{"formula": "calcium manganese telluride (CaMn2Te3)", "sg": "P-3m1", "xc": "r2SCAN", "remark": "not the ground state", "net spin moment [μB/atom]": 1.7}
{"formula": "fluorite-type PtAl2", "sg": "Fm-3m", "xc": "LDA", "DOS within ~0.2 eV of EF [states/eV per atom]": 0.397, "mean carrier speed at the Fermi energy [10⁵ m/s]": 9.938}
{"formula": "Cs2AgSbBr6 double perovskite", "sg": "Fm-3m", "xc": "PET-MAD-S 1.6+D3(BJ) (machine-learned potential)", "volume [Å³/atom]": 35}
{"formula": "Ru4Ge3C", "sg": "R3", "xc": "PBE", "crystallographic density Dx [g/cm^3]": 9.470, "average nearest-neighbor distance [Å]": 2.191, "cell parameter a [Å]": 7.068, "c-axis lattice parameter [Å]": 7.710, "mean distance between the carbon site and the 4 closest atoms [Å]": 2.060}